DFT results

Calculations on the neutral V_Co defect (13-fold site) in Fe2Co2PtNi (space group P4mm, tetragonal) (24-atom supercell) with DFT (PBE) yield an average DOS within approximately ±0.4 eV of the Fermi level of 0.877 states/eV per atom, a near-E_F spin polarization of -52.41 %, a M_tot per cell of 38.48 Bohr magnetons and a highest spin magnetic moment among all atomic sites of 2.837 Bohr magnetons.
Calculations on the In_Ge defect in Cd3GeS4 (space group R3m, rhombohedral) (on 1 of 4 sublattice sites) with DFT (PBE) yield an average DOS within approximately ±0.4 eV of the Fermi level of 0.086 states/eV per atom.
With PBE+D3(BJ), we obtain for Mg substituting for In in InAlPSb (space group P3m1) (25% Mg) an average DOS within approximately ±0.4 eV of the Fermi level of 0.149 states/eV per atom.
With DFT (PBEsol), we obtain for the neutral Sn_i defect in AuSn2 (space group Fm-3m, cubic) (24-atom supercell) an average DOS within approximately ±0.4 eV of the Fermi level of 0.467 states/eV per atom.